* pristine surface of amorphous Al2O3, Cl atom (bonded to Si, and to Al of the surface) of intact adsorbed SiH2Cl2, surface concentration Γ = 0.90 nm⁻²: r2SCAN ΔSCF on r2SCAN+rVV10 geometries (remark: not checked against measurements; one small patch, and a learned potential made the glass; at best metastable, as a reacted form is lower) ΔBE(Cl 2p3/2) vs. Cl bonded to Si in SiH2Cl2(g) 0.37 eV, initial-state contribution to the Cl 2p3/2 core-level shift relative to Cl bonded to Si in gas-phase SiH2Cl2 1.46 eV, final-state term of ΔBE(Cl 2p3/2) vs. gas-phase SiH2Cl2 (reference Cl bonded to Si) -1.09 eV
* Ga1 In1 O4 Zn1 (R3m, rhombohedral), hydrogen substitutional on oxygen, ordered model, O site with 1 Ga and 3 Zn neighbors, q = +1, defect density 1e20 cm⁻³, without phonon-carrier scattering: r2SCAN + T-matrix and Boltzmann transport (remark: this method missed its lab check on dopants that give free carriers; the defect's scattering is probably a little low; the real, disordered material conducts heat much less well) average rate of phonon scattering by defects at 0.5 THz 0.0076 ns⁻¹, average rate of phonon scattering by defects at 1 THz 0.17 ns⁻¹
* HfH(NH2)Cl(ads) → HfHCl(ads) + NH2(ads) on mixed-terminated (Hf/N) HfN(100): optB88-vdW//rev-vdW-DF2 (remark: this method puts whole depositions too far uphill) reaction energy E_rxn, non-interacting separate adsorbates 0.75 eV
* In1 P1 (F-43m, cubic), In primary knock-on atom (PKA), 15.7 eV PKA bonded to 4 P, 144-atom supercell, 0 K, recoil along [0.27 -0.77 1], 48° from the direction to a bonded neighbor, impact parameter 1.0 Å relative to the In atom 4.0 Å ahead, single trajectory: PBEsol on r2SCAN geometries (remark: not checked against measurements) total formation energy of the relaxed residual defects 4.84 eV
* aqueous-phase reaction of HF plus H3O⁺ with the aluminum silicate model cluster Al(OH)2(H2O)–OSi(OH)3 that breaks the Al–O bond, 3 additional explicit water molecules, 1 M preassociated etchant, incoming ligand binds to the metal first: PBE0-D3(BJ)/SMD//B3LYP-D4 (remark: this method missed its lab check; the metal has fewer neighbors than in many solids, so may react far more easily than its film; the metal may hold too few waters; ωB97M-V's barriers on metals are below measured ones; forms with a further bridge, which can be much lower, were left out) log10 of the pseudo-first-order Eyring rate constant per bond in s⁻¹ at 25 °C and 1 mol/L preassociated etchant 2.1
* Ge1 Te1 (R3m, rhombohedral), polar rhombohedral phase, resolved shear on (0001) in [-12-10], other stresses zero: RPBE (remark: past the peak, where the crystal may have given way) shear component of the Cauchy stress at an imposed shear strain of 7.4% 0.59 GPa
* Ruddlesden-Popper-type Sr3Ti2O7, I4/mmm film, (001) orientation, biaxial strain of +1%, a ≤ b along the ideal Ruddlesden-Popper axes: DFT (LDA) (remark: the same calculation in r2SCAN+rVV10 missed its lab check; functionals disagree on whether it's polar; its symmetry isn't settled; r2SCAN+rVV10 missed a lab check of how strain shifts anatase's soft mode) soft-mode fraction of the ionic dielectric constant along a 0.93, b-axis soft-mode contribution normalized to the b-axis ionic dielectric constant 0.93
* aqueous cleavage of the Si-Si bond of SiF2-Si on an edge of a ten-atom silicon cage capped with H, as on a (100) face (a cluster model of silicon), by water (helped by H3PO4), microsolvated by 3 extra waters, 1 mol/L etchant, associative route: LC-ωPBE-D3(BJ)/SMD//B3LYP-D4 (remark: this method missed its lab check; the change with temperature is unreliable) per-bond log10 TST rate (rate in s⁻¹) for 1 M etchant at T = 80 °C -2.8, per-bond log10 TST rate (rate in s⁻¹) for 1 M etchant at T = 160 °C -2.0
* OSi2≡Si• centre near the SiO2 interface on Si(001) (model 3), 0.7 Å into the Si from interface 2, total charge 0, reaction: Si-H + HF → Si-F + H2: DFT-HSE06 (remark: one path at one site in one model; an end point may not be fully relaxed; the products have a lower arrangement; not checked against measurements) reverse barrier 1.49 eV, energy difference between final and initial states, E_f − E_i -0.15 eV
* GaN(10-10) with one NH2 on each top Ga and one H on each top N, after 4.1 NH2 per nm² are replaced by Br, 0.99 nm² supercell: r2SCAN+rVV10 shift of the vacuum level from the unmodified surface, relative to the potential deep in the slab 0.85 eV
* alpha-Ga2O3 (R-3c), Zn on Ga's site, charge +1, 2 unpaired electrons, no free-carrier scattering, 1e20 defects/cm³: HSE06 (partly with r2SCAN force constants) + T-matrix and Boltzmann transport (remark: the same calculation in r2SCAN missed its lab check on dopants that give free carriers; the defect's scattering is probably a little low; leaves out scattering by the defect's spin or reorientation; the change in the bonds probably reaches beyond the atoms calculated) κ_L (⊥ c, 300 K) 12.2 W/m·K, c-axis lattice thermal conductivity κ_L at room temperature 13.3 W/m·K
* H-doped MgZnO2 (Pmc2₁) with 1.56% of the O sites replaced by H (6.6×10²⁰ cm⁻³), ordered alloy, periodic array of neutral dopants, site beside 2 Mg and 2 Zn, at the undoped r2SCAN lattice, site symmetry m, no spin-orbit coupling: TASK on r2SCAN geometries (remark: not checked against measurements; another form is close in energy, and other methods may prefer it) n/N_D 1
* NH2- and NH-covered beta-phase Si3N4(0001) (6.0 and 6.0 per nm², respectively), Si atom (in C2H7NSi; bonded to H and N, and to N of the surface) of the adsorbed product of the step N-SiH(NMe2)2* + H → N-SiH(NMe2)* + HNMe2 (earlier: SiH(NMe2)3 binds at N-H and loses NMe2 as HNMe2), surface concentration Γ = 0.67 nm⁻²: HSE06 ΔSCF on r2SCAN+rVV10 geometries (remark: not checked against measurements; the product may have lower forms) core-level Si 2p3/2 binding-energy shift relative to Si bonded to H and 3 N in gaseous SiH(NMe2)3 -1.43 eV
* P42/nmc tetragonal Hf0.5Zr0.5O2 containing 12.5% cerium on the metal sites, in-plane cell vectors of the polar phase's (001) plane scaled by 0% biaxial strain, own orientation of lowest energy, one special quasi-random Hf14Zr14Ce4O64 cell: HSE06 on r2SCAN+rVV10 geometries (remark: not checked against measurements) highest occupied level relative to that of the polar Pca2_1 film, aligned at the anions -0.18 eV, CBO with respect to the polar Pca21 film, aligned at the anions 0.04 eV
* Al1 N1, defect pair of a magnesium substitutional on aluminum and a titanium substitutional on aluminum, charge +1, spin 1/2, about Cs symmetry, nucleus: Mg with 4 N at 1.98 to 2.21 Å, part of the defect, 2.21 Å from the atom with the most spin: PBEsol on HSE06 geometries (remark: the isotropic part lacks core polarization) isotropic hyperfine constant a(²⁵Mg) 3.96 MHz, anisotropic ²⁵Mg hyperfine coupling constant b (A∥ = a + 2b) -1.36 MHz
* [In(C6H5N3)2(H2O)4]3+ in water, octahedral, singlet, ligand bound by 2 ring N, protonated at ring N ×2; ligand, in any protonation state: benzotriazole: B3LYP-D4/C-PCM with no outer waters shortest bond length from In to the ligand's ring N 2.211 Å, longest bond length from In to the ligand's ring N 2.217 Å, shortest In–O(water) distance 2.219 Å, longest In–OH2 bond length 2.226 Å